## Ba2ScTaO6 (space group P4/mmm, tetragonal)
GGA-PBEsol results
lowest optical phonon at the zone centre (negative if imaginary): -49.00 cm⁻¹

## Hg2SeS (space group P-4m2)
SevenNet-l3i5 (machine-learned potential) results
lowest optical phonon at the zone centre (negative if imaginary): 18.89 cm⁻¹

## lead zirconate titanate 50/50 (space group P4/mmm, tetragonal)
GGA-PBEsol results
lowest optical phonon at the zone centre (negative if imaginary): -213.4 cm⁻¹

## silicon(IV) oxide (space group P6322, hexagonal), at p = 2 GPa
MACE-MPA-0 (machine-learned potential) results
lowest optical phonon at the zone centre (negative if imaginary): -34.50 cm⁻¹